Crystal & Space group & System & Functional & Remark & Result \\
\hline
Ru & P63/mmc & Sb on Ru's site at the I2 stacking fault on (0001) & RPBE on r²SCAN geometries & not checked against measurements; the reference site may not be converged & segregation energy at the site closest to the fault plane (negative = bound) -0.775 eV \\
SiC & P63mc, #186 & one Al atom replacing one Si atom at the (5,3)-type triple Shockley SF on (0001), 4H, Zhdanov sequence towards the Si face, q = -1 & PBEsol on rescaled r²SCAN geometries (VASP) & not checked against measurements; uncertain by about 0.01 eV from the potential step across the fault & segregation energy (on the site nearest the fault plane, negative if bound, from the bulk's hexagonal site, from the side of the polar fault on which the guest's energy is lower) 0.137 eV; segregation energy (on the lowest site near the fault, negative if bound, from the bulk's hexagonal site, from the side of the polar fault on which the guest's energy is lower) 0.068 eV \\